CsVS₃ (cesium vanadium sulfide) (C222₁) was studied in HSE06, where its wavenumber of the lowest-lying optical phonon at the Brillouin zone centre (negative if imaginary) equals -131.8 1/cm.
Within EAM (force field), Ta8Au (I4/mmm) is found to have a wavenumber of the lowest-lying optical phonon at the Brillouin zone centre (negative if imaginary) of 59.51 1/cm.
Within HSE06, intermetallic AuAgZnIn (F4̄3m) is found to have a wavenumber of the lowest-lying optical phonon at the Brillouin zone centre (negative if imaginary) of 77.29 1/cm.
Within PET-MAD-S 1.6 (machine-learned potential), intermetallic Zr₂AgAl (I4/mmm) is found to have a wavenumber of the lowest-lying optical phonon at the Brillouin zone centre (negative if imaginary) of 119.0 1/cm.
Within r2SCAN, CdHg₂S₂Se (C2) is found to have a wavenumber of the lowest-lying optical phonon at the Brillouin zone centre (negative if imaginary) of 33.25 1/cm, a mean clamped-ion dielectric constant of 7.137 and a direction-averaged n(0) of 2.671.
K2TlCl3 (Immm) (+1.5% biaxial strain in the (100) plane) was studied in SevenNet-0 (machine-learned potential), where its wavenumber of the lowest-lying optical phonon at the Brillouin zone centre (negative if imaginary) equals 36.61 1/cm.
Within r2SCAN, intermetallic MgPt₂Al (P4/mmm) (on the lattice of MgAu2Al) is found to have a wavenumber of the lowest-lying optical phonon at the Brillouin zone centre (negative if imaginary) of 59.82 1/cm.
Within PET-MAD-S 1.6 (machine-learned potential), intermetallic Ti₂PtAl₅ (Cmmm) is found to have a wavenumber of the lowest-lying optical phonon at the Brillouin zone centre (negative if imaginary) of 100.9 1/cm.